Calculated properties

r²SCAN gives the point defect Bi_Si in Ti2SiN in P63/mmc, hexagonal (site fraction 1/8) a near-Fermi-level density of states (DOS, window half-width ≈ 0.4 eV) of 0.495 states/eV per atom.
BEEF-vdW gives Hf3VS4Se4 in Pm, monoclinic a near-Fermi-level density of states (DOS, window half-width ≈ 0.4 eV) of 0.328 states/eV per atom, a DOS spin polarization near EF of 74.15 % and a largest single-site spin moment (m_max) of 1.242 Bohr magnetons.